Calculated properties

| Formula | Space group | System | Method | Result |
|---|---|---|---|---|
| trigonal FeCoPd | P3m1 | +1% uniaxial strain parallel to [0001] | GGA-PBEsol | volume 12.4 Å³/atom |
| hexagonal PdNiSi | P-62m | (11-20)-plane biaxial strain: +1% | PET-OMat-S (machine-learned potential) | energy relative to the unstrained cell 1.750 meV/atom; mean in-plane stress, positive in tension 2.169 GPa |